Computed values

With vdW-DF, we obtain for Ta (Fm3̄m) a mean density of states in a window of roughly ±0.2 eV centred on E_F of 1.228 states/eV per atom and an average electron speed at the Fermi level of 5.570 10⁵ m/s.
With DFT (PBEsol), we obtain for hcp Cu a mean density of states in a window of roughly ±0.2 eV centred on E_F of 0.324 states/eV per atom and an average electron speed at the Fermi level of 10.01 10⁵ m/s.
With DFT (PBE), we obtain for Co1 Fe1 Pd1 (I4mm) a mean density of states in a window of roughly ±0.2 eV centred on E_F of 0.898 states/eV per atom, an average electron speed at the Fermi level of 2.572 10⁵ m/s, a spin polarization near E_F of -70.67 % and a largest atomic spin magnetic moment of 2.869 μB.
With LDA (VWN), we obtain for O2 Pb1 S1 Sn1 (P4/mmm) (remark: doubtful) a mean density of states in a window of roughly ±0.2 eV centred on E_F of 0.089 states/eV per atom.
With DFT-LDA, we obtain for Ag1 In1 Li2 (F4̄3m) a mean density of states in a window of roughly ±0.2 eV centred on E_F of 0.319 states/eV per atom and an average electron speed at the Fermi level of 10.34 10⁵ m/s.
Calculations on C5 Ta1 W4 (P6̄m2) with DFT (PBEsol) yield a mean density of states in a window of roughly ±0.2 eV centred on E_F of 0.264 states/eV per atom.
Calculations on In1 O4 Sr1 V1 (I4mm) with SCAN (remark: doubtful: a missing or small moment may come from starting with too little spin, or none) yield a mean density of states in a window of roughly ±0.2 eV centred on E_F of 0.225 states/eV per atom.
With DFT (PBEsol), we obtain for B2 NiGa (Pm3̄m) a mean density of states in a window of roughly ±0.2 eV centred on E_F of 0.428 states/eV per atom, a G_VRH of 49.59 GPa, an E_VRH of 136.2 GPa, a stiffness matrix element C11 of 204.5 GPa, a stiffness matrix element C12 of 167.1 GPa and a stiffness matrix element C44 of 92.98 GPa.
With DFT (PBEsol), we obtain for In1 P3 Sb2 (Imm2) (constrained to the InAl₂P₃ lattice) a mean density of states in a window of roughly ±0.2 eV centred on E_F of 0.363 states/eV per atom.
With GFN1-xTB (tight binding), we obtain for 1T-TiSe₂ (P3̄m1) (at 3 gigapascals) (remark: doubtful: it relaxed to a cell whose proportions differ from the given one's by over 8%) a mean density of states in a window of roughly ±0.2 eV centred on E_F of 2.158 states/eV per atom and an average electron speed at the Fermi level of 0.558 10⁵ m/s.
With DFT (PBE), we obtain for B4 Fe1 Mn4 Ni1 (C2/m) a mean density of states in a window of roughly ±0.2 eV centred on E_F of 0.863 states/eV per atom, a spin polarization near E_F of 14.07 % and a largest atomic spin magnetic moment of 1.769 μB.
With DFT (PBEsol), we obtain for HfMoCN (R3m) a mean density of states in a window of roughly ±0.2 eV centred on E_F of 0.506 states/eV per atom.
With LDA (VWN), we obtain for Co1 Ge1 Ru1 Si1 (P4mm) (constrained to the RuIrGeSi lattice) a mean density of states in a window of roughly ±0.2 eV centred on E_F of 0.648 states/eV per atom, a spin polarization near E_F of -16.08 % and a largest atomic spin magnetic moment of 0.402 μB.
Calculations on C1 Ge3 Si2 Sn2 (Cm) ((100) biaxial strain, ε = +3%) with DFT (PBEsol) yield a mean density of states in a window of roughly ±0.2 eV centred on E_F of 0.197 states/eV per atom.
Calculations on Li1 Pt1 (P6̄m2) with r2SCAN meta-GGA yield a mean density of states in a window of roughly ±0.2 eV centred on E_F of 0.292 states/eV per atom and an average electron speed at the Fermi level of 9.167 10⁵ m/s.
With DFT (PBE), we obtain for VSSe (P-6m2) a mean density of states in a window of roughly ±0.2 eV centred on E_F of 0.549 states/eV per atom, a spin polarization near E_F of -24.38 % and a largest atomic spin magnetic moment of 0.629 μB.
Calculations on Pb1 Se2 Zn1 (P4mm) (at 2 gigapascals) with rVV10 yield a mean density of states in a window of roughly ±0.2 eV centred on E_F of 0.236 states/eV per atom and an average electron speed at the Fermi level of 5.737 10⁵ m/s.
Calculations on O6 Pb1 Ru2 Sr1 (I4̄2m) with DFT (PBEsol) yield a mean density of states in a window of roughly ±0.2 eV centred on E_F of 0.561 states/eV per atom, a spin polarization near E_F of -24.50 % and a largest atomic spin magnetic moment of 0.809 μB.
With r2SCAN meta-GGA, we obtain for B2 Hf2 Ir3 Pt3 (P4mm) a mean density of states in a window of roughly ±0.2 eV centred on E_F of 0.357 states/eV per atom.
With AM05, we obtain for MnCo3Pt2Pd2 (Pmmm) a mean density of states in a window of roughly ±0.2 eV centred on E_F of 1.537 states/eV per atom, a spin polarization near E_F of -26.83 % and a largest atomic spin magnetic moment of 2.760 μB.
With DFT-LDA, we obtain for Cu3 Mg1 S4 (P4mm) (at 16 gigapascals) a mean density of states in a window of roughly ±0.2 eV centred on E_F of 0.319 states/eV per atom.
With revTPSS, we obtain for delta-Ni₅Ga₃ (+3% axial strain in the [100] direction) a mean density of states in a window of roughly ±0.2 eV centred on E_F of 0.455 states/eV per atom.
With revPBE, we obtain for InAg2BiSb2 (R3m) (remark: doubtful) a mean density of states in a window of roughly ±0.2 eV centred on E_F of 0.281 states/eV per atom.
With LAK, we obtain for GeZn2PSb (P4mm) (at 6 GPa) a mean density of states in a window of roughly ±0.2 eV centred on E_F of 0.322 states/eV per atom.